Computed values

| Formula | Space group | Case | Method | Remark | Calculated E$_{gap}$ [eV] | measured |
|---|---|---|---|---|---|---|
| YAu$_3$P$_2$ | Ibam | - | r2SCAN+rVV10 | without spin-orbit coupling | 0.06 | - |
| hexagonal bismuth phosphate | P3$_1$21 | - | HSE06 | - | 5.78 | BiPO4 (phase not stated): band gap 4.2 eV (approximate value) |
| Bi2ZnZrO6 | P21 | - | r2SCAN | - | 3.30 | - |
| CrRh$_4$ | R$\bar{3}$m | - | r2SCAN | - | 0.00 | - |
| TeO$_2$ (tellurium dioxide) | P2$_1$/c | - | HSE06 | - | 3.85 | TeO2 (amorphous): optical gap 3.44 eV |
| MgMo$_2$B$_2$ | Cmmm | - | r2SCAN | - | 0.00 | - |
| Mo5N4 | Pmn21 | no spin | r2SCAN | - | 0.00 | - |
| PbMgCd4O2(OH)6F4 | Pm | - | GW (G0W0 from HSE06) | - | 3.41 | - |